compound  symmetry  system  theory  remark  result
cubic Ru  Fm-3m  in biaxial tension in (111), equal strains in the plane, free along its normal  RPBE  past the first instability in r2SCAN  average in-plane true stress at 4% biaxial strain 21.4 GPa; average in-plane true stress at 6% biaxial strain 28.4 GPa; average in-plane true stress at 8% biaxial strain 33.4 GPa; average in-plane true stress at 10% biaxial strain 36.8 GPa; average in-plane true stress at 12% biaxial strain 38.7 GPa; average in-plane true stress at 14% biaxial strain 39.1 GPa
cubic CdTe  F-43m  in biaxial tension in (111), equal strains in the plane, free along its normal  GGA-PBEsol  past the first instability in r2SCAN  average in-plane true stress at 16% biaxial strain 6.66 GPa; average in-plane true stress at 18% biaxial strain 6.81 GPa; average in-plane true stress at 20% biaxial strain 6.87 GPa; average in-plane true stress at 22% biaxial strain 6.84 GPa; average in-plane true stress at 24% biaxial strain 6.75 GPa; average in-plane true stress at 26% biaxial strain 6.60 GPa
rhombohedral LiTaO3  R3c  LiNbO3-type structure, in biaxial tension in (11-20), equal strains in the plane, free along its normal  GGA-PBEsol  the structure may change to another form before the highest stress; past the first instability in r2SCAN  average in-plane true stress at 12.2% biaxial strain 15.8 GPa; average in-plane true stress at 12.5% biaxial strain 15.8 GPa; average in-plane true stress at 13% biaxial strain 16.0 GPa; average in-plane true stress at 14% biaxial strain 16.3 GPa; average in-plane true stress at 15% biaxial strain 16.4 GPa; average in-plane true stress at 16% biaxial strain 16.3 GPa
cubic AlAs  F-43m  in biaxial tension in (110), equal strains in the plane, free along its normal  r2SCAN meta-GGA  -  average in-plane true stress at 0.8% biaxial strain 1.28 GPa; average in-plane true stress at 2% biaxial strain 3.12 GPa; average in-plane true stress at 4% biaxial strain 5.92 GPa; average in-plane true stress at 6% biaxial strain 8.34 GPa; average in-plane true stress at 8% biaxial strain 10.3 GPa; average in-plane true stress at 10% biaxial strain 11.9 GPa
cubic SiC  F-43m  in biaxial tension in (110), equal strains in the plane, free along its normal  GGA-PBEsol  -  average in-plane true stress at 0.8% biaxial strain 4.40 GPa; average in-plane true stress at 2% biaxial strain 10.5 GPa; average in-plane true stress at 4% biaxial strain 19.6 GPa; average in-plane true stress at 6% biaxial strain 27.2 GPa; average in-plane true stress at 8% biaxial strain 33.3 GPa; average in-plane true stress at 10% biaxial strain 38.1 GPa